Calculated properties

| compound | symmetry | case | functional | result |
|---|---|---|---|---|
| beta-Ga2O3 | #12 | F in an interstitial position | DD-RSH-CAM | shortest F–Ga bond length, q = -1 1.89 Å |
| zincblende GaAs | #216 | F replacing As | DD-RSH-CAM | shortest F–Ga bond length, q = +2 2.04 Å; F dopant offset from the lattice site at q = +2 0.78 Å; shortest F–Ga bond length, q = 0 2.01 Å; F dopant offset from the lattice site at q = 0 1.13 Å |
| alpha-GaN | - | F replacing N | DD-RSH-CAM | shortest F–Ga bond length, q = +2 2.17 Å; F dopant offset from the lattice site at q = +2 0.02 Å; shortest F–Ga bond length, q = 0 1.92 Å; F dopant offset from the lattice site at q = 0 1.11 Å |